Computed values

## Y2GeSb, (001) thin film, thickness t ≈ 8 Å (ordered-cell indices), La substitution at the outermost Y sites
DFT (PBEsol) results
mean distance to the nearest neighbour: 2.885 Å
height between the outermost atoms: 6.934 Å
distance from a replaced site to the nearest atom of the rest of the film: 3.084 Å

## Ga2Ge2O7 in P21/c
DD-RSH-CAM results
computed widest gap near the Fermi level: 6.587 eV
computed gap between filled and empty levels: 6.587 eV

## Ta2Nb3Ru in Cmmm, (010) surface, 6.8 Å slab
SevenNet-0 (machine-learned potential) results
surface energy: 2.19 J/m²

## ZrGe2 in P6222
MS-B86bl results
computed band gap: 0.00 eV
measured: ZrGe2 (oC12 (ZrSi2), Cmcm): band gap 0 eV (a metal, no gap)

## Ti3ZnN in P63/mmc, (10-10) surface, 19.6 Å slab
OFR2 results
work function: 4.28 eV

## Fe8Sn in I4/mmm, (001) surface, 3.6 Å film
PBEsol+DMFT results
largest lasting moment of a d shell in the paramagnet: 2.411 μB
largest instantaneous moment of a d shell: 2.684 μB

## Au3Cu in Pm-3m, Lu-for-Au substitution, 1 out of 24
r2SCAN meta-GGA results
lattice constant a: 4.030 Å
mean distance from the doped site to its 12 nearest neighbours: 2.877 Å
change in volume per atom: 1.335 %

## WRhPt in Imm2, (110) surface, 8.9 Å slab
HSE06 hybrid DFT results
work function: 5.14 eV

## Rh2ZnGe in Fm-3m, (110) surface, 10.6 Å film
HSE06 hybrid DFT results
computed band gap: 0.00 eV

## NbMo3Se6Te2 in P1, Cl substituting for Se (site 1 of 6), 1 in 12
PET-MAD-S 1.6 (machine-learned potential) results
remark: doubtful: it includes the strain energy of another functional's geometry
substitution energy: 0.29 eV

## LaAgOSe in P4/nmm
DFT (PBEsol) results
bulk modulus: 78 GPa

## Ru3Sn2S2 in R-3m, neutral Sn-on-Ru antisite, 28-atom cell, from the pure elements
MACE-MPA-0 (machine-learned potential) results
formation energy: 1.44 eV

## double perovskite Ba2CdReO6, K-for-Ba substitution, 1 out of 8
DFT (PBEsol) results
remark: doubtful: the smearing may have much effect on the result
spin polarisation near the Fermi level: 34.66 %
net spin moment of the cell: 2.714 μB
largest spin moment on one atom: 0.330 μB

## FeCo2Ni in P3m1, Cr-for-Fe substitution (next to 9 Fe and 3 Ni), x_Cr = 16.7%
r2SCAN meta-GGA results
lattice constant a: 2.478 Å
lattice constant c: 24.62 Å
mean distance from the doped site to its 12 nearest neighbours: 2.516 Å
change in volume per atom: -0.092 %

## BaTiS4 in C2/c, (001) surface, 11.1 Å slab
HSE06 hybrid DFT results
electron affinity: 3.53 eV

## SrSn2Te3 in Immm
HSE06 hybrid DFT results
formation energy: -0.80 eV per atom